Computed values

B3LYP-D4/C-PCM run on transition state in the aqueous cleavage of the Ti-O bond of TiF3-OSi(OH)3 (a cluster model of a silicate of Ti) by OH⁻, 3 further explicit waters, etchant at 1 mol/L, hydrolysis; at this point: Ti-O breaks finished: Ti-O distance (bond to the leaving group) = 2.746 Å, magnitude of the imaginary frequency = 34 cm-1
ωB97X-D3(BJ) run on activated complex [Ti(CH3CH(CH3)O)4·Si2H6]‡ of the gas-phase silylation to Ti(CH3CH(CH3)O)3(SiH3) + SiH3OCH(CH3)2, on the S = 0 spin surface finished: Ti-O distance (breaking bond) = 2.07 Å, Ti-O Mayer bond order (breaking bond) = 0.37, Si-Si distance (breaking bond) = 2.49 Å, Si-Si Mayer bond order (breaking bond) = 0.69, Ti-Si distance (forming bond) = 2.81 Å, Ti-Si Mayer bond order (forming bond) = 0.36
B3LYP-D4/C-PCM run on the first transition state in the aqueous cleavage of the Ti-O bond of Ti(OH)3-OTi(OH)3 (a cluster model of TiO2) by HF2⁻ with NH4⁺, 3 further explicit waters, etchant at 1 mol/L, its parts already together, a path on which the metal first binds the new group; at this point: Ti-F forms and H transfer finished: Ti-O distance (bond to the leaving group) = 1.758 Å, magnitude of the imaginary frequency = 80 cm-1, Ti-F distance (forming bond) = 2.557 Å, angle between the forming bond and the bond to the leaving group = 75 degrees
B3LYP-D4/C-PCM run on second intermediate in the aqueous cleavage of the Ti-O bond of TiF3-OSi(OH)3 (a cluster model of a silicate of Ti) by H2O2 (keeping its O-O bond), 3 further explicit waters, etchant at 1 mol/L, a path on which the metal first binds the new group; at this point: with the bond whole and a new group other than water on the metal finished: Ti-O distance (bond to the leaving group) = 1.809 Å
B3LYP-D4/C-PCM run on acid-hydrolysis transition state for the Ti-O bond of Ti(OH)F2-OTi(OH)3 (TiO2 cluster) with H3O⁺ in water, 3 further explicit waters, etchant at 1 mol/L, hydrolysis; at this point: Ti-O breaks finished: Ti-O distance (bond to the leaving group) = 3.191 Å, magnitude of the imaginary frequency = 141 cm-1